[PBE0-D3(BJ)/SMD//B3LYP-D4] H2O2-induced Ge–Ge bond oxidation in a Ge(OH)F2-GeH3 cluster modeling elemental Ge under aqueous conditions, 3 further explicit waters, etchant at 1 mol/L, multistep oxidation (remark: this method missed its lab check; the change with temperature is unreliable; B3LYP-D4 and ωB97M-V disagree, so the saddle may be misplaced; a lower path may exist; ωB97M-V's barriers for Ge and SiGe are far above those from measured etch rates): log10 of the reaction rate per bond in 1/s from the Eyring equation at 80 °C with 1 M etchant = -4.4
[PBEsol ΔSCF on r2SCAN+rVV10 geometries] hydroxylated (010) surface of β-Ga2O3 with OH densities of 5.8 nm⁻² (terminal) and 5.8 nm⁻² (bridging), surface O atom (bonded to H and Ga, and to Ga of the adsorbate; 0.3 Å below the adsorbate-free surface's top heavy atom) beside the adsorbed product of the step O-GaEt2* + H2O → O-GaEt(OH)* + C2H6 (earlier: GaEt3 binds at O-H and loses Et as C2H6), coverage 0.73 per nm² (remark: its lab check passed, but had no case like this; the product may have lower forms): BE(O 1s) relative to E_vac of the surface prior to adsorption (single-line experimental calibration) = 537.78 eV, O 1s core-level shift with respect to the substrate line = 2.01 eV
[r2SCAN meta-GGA] amorphous In-Zn oxide (In:Zn = 1:2), Zn atom (bonded to 4 O; 3.42 Å from the defect) (the lower in shift of 2 such) at an O vacancy holding one H (charge -1; as H on metal; the missing O was bonded to 4 Zn; nearest metals Zn at 1.8 Å, Zn at 1.8 Å, Zn at 2.0 Å, Zn at 2.1 Å and Zn at 2.9 Å) (remark: not checked against measurements; a learned potential made the glass; it may ionize in a larger cell; metals trap two of the electrons, and in HSE06 such forms are almost never as stable as charge +1; without the cell's charged background, about 0.2 eV higher per unit of positive charge; with the core hole its sign may differ): initial-state contribution to the Zn 1s binding energy shift from the average over Zn atoms in the defect-free film = -0.14 eV, initial-state ΔBE(Zn 1s) vs. the same atom without the defect = 0.08 eV
[rev-vdW-DF2] adsorbed Al(CH2CHCH2)(N(CH3)2)2 on Ni2Al3(10-11) with Al termination: shortest bond between an Al atom of the adsorbate and an Al atom of the surface = 2.77 angstrom, d(C_ads–Al_surf), shortest = 2.02 angstrom, d(N_ads–Al_surf), shortest = 2.06 angstrom, intramolecular Al–C bond length of the adsorbed species = 1.96 angstrom, length of the longest C-C bond within the adsorbed species = 1.56 angstrom, largest Al-N bond length inside the adsorbate = 1.98 angstrom
[r2SCAN ΔSCF] bixbyite In2O3 in #206, oxygen–titanium defect pair (O_i–Ti_In), charge +1, on the In site with 6 O at 2.13 to 2.23 Å, atom: O with 1 O at 1.47 Å, 1 Ti at 1.98 Å and 1 In at 2.18 Å, part of the defect (remark: such values missed their lab check): O 1s XPS chemical shift relative to the defect-free host = 2.59 eV, O 1s initial-state CLS vs. defect-free bulk = 2.27 eV, ΔE_B(O 1s) due to final-state effects (vs. the pristine host) = 0.32 eV
[harmonic transition-state theory on optB88-vdW//rev-vdW-DF2] reaction MoO2(acac)2* + H* → MoO2(acac)* + Hacac* on Mo(321), Hacac: acetylacetone (enol), acac: acetylacetonate (remark: the same calculation in rev-vdW-DF2 missed its lab check on barriers; a lower path, on which other bonds change too, may exist; the barrier may be far too high, as the path may not begin at the reactant's lowest pose; only an estimate, as no saddle converged): log10 k_fwd (s⁻¹ per site, unit coverages) at 200 °C = -7.3, log10 k_fwd (s⁻¹ per site, unit coverages) at 300 °C = -3.7, log10 k_fwd (s⁻¹ per site, unit coverages) at 400 °C = -1.1, log₁₀(k_−1/s⁻¹), reverse step, per site with θ = 1 for each reacting adsorbate, T = 300 °C = -6.1
[r2SCAN+rVV10] bare α-Al2O3(0001), O atom (bonded to C and Ti) of intact adsorbed Ti(OMe)4, coverage 0.73 per nm²: O-C bond distance = 1.40 angstrom, O-Ti bond distance = 1.84 angstrom, z coordinate relative to the highest non-hydrogen atom of the slab without adsorbate = 3.4 angstrom
[TASK on r2SCAN+rVV10 geometries] short-circuited TiN(111)/Al0.67Sc0.33N(0001)/TiN(111) capacitor with a wurtzite film and Ti-terminated electrodes, 8 cation planes thick, ordered alloy with zigzag chains of the rarer cation, rock-salt TiN strained to fit the film, abrupt single-domain model, with Hf in place of all the outermost cations at its top interface, polarized away from the top interface (remark: the same calculation in HSE06 missed its lab check; the electrode is strained by up to 5.6%): Φ_n (P pointing away from the interface) = 1.11 eV, conduction-band offset from the electrode Fermi level (P toward the interface) = 2.17 eV, depth of the valence-band maximum below the electrode Fermi level (P away from the interface) = 2.96 eV, E_F − E_V at the interface that the polarisation points towards = 1.90 eV
[harmonic transition-state theory on r2SCAN+rVV10//rev-vdW-DF2] the reaction CH3OH* → CH2OH* + H* on Ru(10-15) precovered with 8.9 CO per nm², 1.35 nm² cell (remark: the same calculation in rev-vdW-DF2 missed its lab check on clean surfaces' barriers; the barrier may be too high, as the path starts above the reactants' lowest state; the layer rearranges into a higher form than its reference, and a lower one may exist; the search may have missed a lower arrangement of the layer; any barrier to entering the layer is left out): decadic logarithm of the reactive sticking coefficient at 300 °C in the absence of blocking by the layer = -0.2
[PBEsol on HSE06 geometries] orthorhombic HfO2 in #29, nitrogen–aluminum defect pair (N_O–Al_Hf), charge +1, spin 1/2, on the O site with 3 Hf at a mean 2.10 Å, about C1 symmetry, nucleus: Hf with 7 O at 2.09 to 2.29 Å, 3.12 Å from the atom with the most spin (remark: the electron may be partly the host's own; the isotropic part lacks core polarization): isotropic hyperfine coupling constant of ¹⁷⁷Hf = 26.7 MHz, axial part (A∥ − A_iso)/2 of the ¹⁷⁷Hf hyperfine tensor = 2.68 MHz
[r2SCAN meta-GGA] cubic NiSi2 in #225, fluorite-type structure, in tension along [100], other stresses relaxed: E (small strain) = 89 GPa
[ωB97M-V/SMD//B3LYP-D4] aqueous-phase silicon–oxygen bond scission by H2F3⁻ in silicon oxynitride modeled as the Si(NH2)(OH)2-OSiH3 cluster, 3 further explicit waters, etchant at 1 mol/L, associative path (remark: this method missed its lab check; the change with temperature is unreliable; probably overstates the barrier, as another protonated group would leave first): Gibbs free energy barrier at 80 °C (largest rise from the reactants or any preceding minimum) = 40.5 kJ mol⁻¹, log10 of the reaction rate per bond in 1/s from the Eyring equation at 80 °C with 1 M etchant = 6.9
[r2SCAN+rVV10//rev-vdW-DF2] decomposition of adsorbed SiI3 to adsorbed SiI2 and adsorbed I on silicon-terminated HfSi(210) (indexed with b < c < a) (remark: not checked against measurements; an adsorbate has partly split): reaction energy with each species adsorbed separately = -0.51 eV
[HSE06 hybrid DFT] ZrO2:(Zn,W) in the polar Pca2₁ phase, on 6.25% and 6.25% of cation sites respectively, stress-free, one quasi-random Zr28Zn2W2O64 cell (remark: not checked against measurements): average ion-clamped dielectric constant ε_∞ = 4.71
[r2SCAN-D4//rev-vdW-DF2] solid C3H9BF3P (SMILES C[P+](C)(C)[B-](F)(F)F), molecular crystal, space group P21/m, 2 formula units per primitive cell (remark: the same calculation in rev-vdW-DF2 missed its lab check on differences between like compounds; melting and decomposition are ignored): base-10 logarithm of the vapor pressure in Pa at 25 °C = -0.7, base-10 logarithm of the vapor pressure in Pa at 50 °C = 0.6, base-10 logarithm of the vapor pressure in Pa at 100 °C = 2.6, base-10 logarithm of the vapor pressure in Pa at 150 °C = 4.1, solid–vapour equilibrium temperature at 1 Torr = 360 K
[HSE06 hybrid DFT] defect complex of an oxygen vacancy and an added nitrogen atom near the a-SiO2/a-InGaZnO4 heterointerface, 1.2 Å into the amorphous InGaZnO4 from interface 2 (remark: one site in one model; a metastable level; includes a wider rearrangement of the stack; its depth differs with its charge; this method missed its lab check): trap energy E_T − E_V for the +2/+1 transition, with respect to the a-InGaZnO4 valence band = 1.50 eV
[G0W0@ωB97X-D3(BJ)//ωB97X-D3(BJ)] gaseous WCp(CO)2(NO), name: dicarbonyl(cyclopentadienyl)(nitrosyl)tungsten (remark: not checked against measurements): binding energy of occupied level 13 counted down from the HOMO, degenerate levels counted once = 18.3 eV, binding energy of occupied level 14 counted down from the HOMO, degenerate levels counted once = 18.3 eV, binding energy of occupied level 15 counted down from the HOMO, degenerate levels counted once = 18.5 eV, binding energy of occupied level 16 counted down from the HOMO, degenerate levels counted once = 18.8 eV, binding energy of occupied level 17 counted down from the HOMO, degenerate levels counted once = 18.8 eV, binding energy of occupied level 18 counted down from the HOMO, degenerate levels counted once = 21.1 eV
[RPBE] trigonal Al3Pd2 in #164, vacancy–nitrogen defect pair (V_Al–N_i), vacancy on the 2d Al site, in a hole beside the vacant site (remark: not checked against measurements; a lower pair with a displaced host atom isn't counted; only metastable, as the same atoms are lower as a pair): formation energy relative to the most stable N site in the extreme Pd-rich limit, where a native defect has zero formation energy = 1.81 eV, formation energy relative to the most stable N site in the extreme Al-rich limit, where a native defect has zero formation energy = 2.96 eV, defect formation energy relative to the lowest-energy N site, with chemical potentials halfway between their extremes = 2.22 eV
[TASK] a Ga vacancy near the interface of SiO2 on the polar faces of GaN, 0.6 Å into the GaN from interface 1, the Ga face, (0001), of GaN against SiO2, at a site bonded to 3 N + 1 O (remark: one site in one model; one charge is only metastable; includes a wider rearrangement of the stack; not converged with the cell's size; the same calculation in HSE06 missed its lab check): thermodynamic charge transition level ε(+4/+3) referenced to the GaN valence band maximum = -0.80 eV
[TASK] C on O's site with added H near the interface of amorphous Al2O3 on bixbyite In2O3(001), 6.2 Å into the bixbyite In2O3 from interface 1 (remark: one site in one model; a metastable level in HSE06; includes a wider rearrangement of the stack; an unsure charge correction; the same calculation in HSE06 missed its lab check): ε(+4/+3) relative to the valence band maximum of bixbyite In2O3 = 0.53 eV
[PBE0-D3(BJ) on r2SCAN+rVV10 geometries] amorphous InGaZnO4, reaction Ga-O + NH3 → Ga-NH2 + H-O of one molecule with one Ga-O bond, at the bond with the lowest transition state found (remark: barely checked against measurements; a learned potential made the glass; probably about 0.2 eV too low, to judge by coupled cluster on molecules; the search is unsure in glasses with a metal; includes the molecule's move from another atom, where it may react more easily): activation energy E_a from the lowest-energy pre-reaction state at the bond = 1.10 eV
[transition-state theory on rev-vdW-DF2//r2SCAN+rVV10] clean W(110), reaction F* + SiMe3* → SiMe3F (ligand's removal by a reducing agent's fragment; following SiMe3F → SiMe3* + F*; the grafted Si is bonded to three W of the surface), 1.13 nm² cell (remark: not checked against measurements; the products lie above the transition state): log10 of the rate coefficient for crossing the barrier, in s⁻¹, at 100 °C = 3.2, log10 of the rate coefficient for crossing the barrier, in s⁻¹, at 200 °C = 5.3, log10 of the rate coefficient for crossing the barrier, in s⁻¹, at 300 °C = 6.7, log10 of the rate coefficient for crossing the barrier, in s⁻¹, at 400 °C = 7.6
[DD-PBE0 on HSE06 geometries] wurtzite AlN, silicon–boron defect pair (Si_Al–B_Al), charge 0, spin 1/2, about C1 symmetry, nucleus: Al with 4 N at 1.88 to 1.95 Å, 3.21 Å from the atom with the most spin (remark: the isotropic part lacks core polarization): isotropic component of the aluminum-27 hyperfine interaction = 88.5 MHz, ²⁷Al anisotropic hyperfine constant b (A∥ = a + 2b) = 3.15 MHz
[HSE06 hybrid DFT] sinoite (N2OSi2), aluminum–aluminum defect pair (Al_Si–Al_Si), charge +1, spin 3/2, about C1 symmetry, nucleus: N with 2 Si at 1.77 Å and 1 Al at 1.90 Å, 2.88 Å from the atom with the most spin: p contribution to the site's PAW-sphere spin magnetisation = 0.498 electrons
[HSE06//r2SCAN+rVV10] silicon (111) surface, fully fluorine-terminated with one F per top Si atom, after adsorbing 3.5 F per nm², reaction F(g) → F(surface), 1.15 nm² cell (remark: r2SCAN+rVV10 missed its lab check on metals; a rebuilt layer, which a real surface needn't reach): mean reaction energy between zero coverage and this coverage = -4.42 eV
[r2SCAN+rVV10] amorphous phase of La2Hf2O7, reaction La-O + H2O → La-OH + H-O of one molecule with one La-O bond, at one 2.5 Å bond picked for a low product, with the attacked La bonded to 7 O, and the leaving O to 2 Hf and 1 La at angles of 105° and 108° to the bond (remark: not checked against measurements; a learned potential made the glass; other bonds change too; the search is unsure in glasses with a metal; the energy may include a settling of the glass): energy of the unreacted molecule adjacent to the bond vs. the isolated molecule and guest-free glass = -0.32 eV
[r2SCAN-D4//ωB97X-D3(BJ)] gaseous CoCp(CO)(OH2), name: aqua(carbonyl)(cyclopentadienyl)cobalt (remark: the singlet is spin-contaminated, so the true gap may differ much; a ground state's spin is unsure): relative electronic energy of the singlet (triplet = 0) = 0.20 eV
[r2SCAN+rVV10 with HSE06 band edges] rhombohedral Bi2Se3, carbon-on-selenium substitution (C_Se), on the 6c site with 3 Bi neighbours at a mean 2.85 Å, in the growth that favours it most, with chemical potentials relative to the elements of 0 eV for C and -0.73 eV for Se (remark: not checked against measurements): ΔE_f(q = -1) with the Fermi energy at the VBM = 4.94 eV, ΔE_f(q = -2) with the Fermi energy at the VBM = 5.58 eV, formation energy with the Fermi level at midgap = 4.53 eV
[harmonic transition-state theory on optB88-vdW//rev-vdW-DF2] reaction SiH2SiH2* → 2 SiH2* on Ni-terminated δ-Ni2Si(100) (axes b < a < c) precovered with 13.4 Si per nm², 1.05 nm² cell (remark: the same calculation in rev-vdW-DF2 missed its lab check on clean surfaces' barriers; the barrier may be too high, as the path starts above the reactants' lowest state; the saddle has no imaginary mode on a rigid slab): log₁₀(k_−1/s⁻¹), reverse step, per site with θ = 1 for each reacting adsorbate, T = 300 °C = 3.8
[ωB97M-V/SMD//B3LYP-D4] intermediate in the aqueous cleavage of the Si-C bond of Si(OH)3-CH3 (a cluster model of a low-k organosilicate) by OH⁻, 6 further explicit waters, etchant at 1 mol/L, associative path; at this point: adduct: Si–C(leaving group) Wiberg bond index = 0.75, IAO-derived charge of the silicon center = 1.77 e, leaving C atom charge (IAO) = -0.93 e
[RPBE] Zn/Zn(0001), single adatom at a B-type step (remark: the same calculation in r2SCAN+rVV10 missed its lab check on metal adatoms): adsorption energy at the step foot, relative to the free atom (negative = bound) = -0.43 eV
[r2SCAN meta-GGA] polar orthorhombic (Pca21) Hf0.5Zr0.5O2 with Se on 1.56% of the anion sites, stress-free, one quasi-random Hf16Zr16O63Se cell, uniform polarization reversal with the polar and spacer layers swapping roles (remark: not checked against measurements; another path to the same state is lower): transition-state energy for polarization switching, relative to the initial polar state = 59.3 meV per formula unit